Computed values

C10H12N2O6S2 (space group P21/c)
functional: r²SCAN+rVV10
mean Bader charge on carbon atoms: -0.05 e
mean Bader charge on hydrogen atoms: 0.32 e
mean Bader charge on oxygen atoms: -1.41 e
mean Bader charge on nitrogen atoms: -0.83 e
mean Bader charge on sulfur atoms: 3.39 e

Ga2Ni2Y3 (space group Pbcm)
functional: r2SCAN meta-GGA
⟨V_Bader⟩(Y): 17.0 Å³
⟨V_Bader⟩(Ni): 19.7 Å³
⟨V_Bader⟩(Ga): 24.3 Å³

Mn2LiGeO6 (space group P1)
functional: r²SCAN+U
atomic volume: 9.5 A^3/atom

AlMgRbSb2 (space group C2/m)
functional: r²SCAN+rVV10
valence-band separation E_v1 − E_v2: 0.01 eV

RbCr(C2O4)2·2H2O (space group C2/m)
functional: r²SCAN+U
pressure coefficient of the band gap dE_g/dP: -37.3 meV/GPa
calculated volumetric deformation potential of the energy gap: 0.69 eV
calculated logarithmic volume derivative of the minimum direct bandgap: -1.19 eV
logarithmic derivative of the magnetic moment with respect to volume: 0.02
bulk modulus −V(∂P/∂V): 18.5 GPa

FeP4O11 (space group P-1)
functional: r²SCAN+U
ΔE_f: -2.27 eV per atom

PtSc3C4 (space group Immm)
functional: r2SCAN meta-GGA
imaginary part of the dielectric constant due to interband transitions at 3 eV: 8.5
imaginary part of the dielectric constant due to interband transitions at 5 eV: 8.7

K2ThBr8 (space group C2/m)
functional: r²SCAN+rVV10 shifted to the HSE06 gap
n_b(589 nm): 1.71
index of refraction at 589 nm for light polarized 61° from the c-axis: 1.73
principal refractive index at 589 nm (28° from a): 2.31